Computed values

compound; space group; case; method; result
(11-20) NaGdSSe surface; R3m, rhombohedral; 6.1 Å film; DFT-PBEsol; calculated bandgap energy 0.79 eV
(10-10) Al2InGa3Sb6 surface; P31m, trigonal; 6.6 Å film; DFT-HSE06; calculated bandgap energy 1.00 eV
MoGeSi; P21/m; (010) surface, 6.8 Å film; DFT-PBE; surface formation energy 1.93 J m⁻²
(11-20) InBNP surface; P3m1, trigonal; 5.1 Å film; DFT-PBE; IP 4.95 eV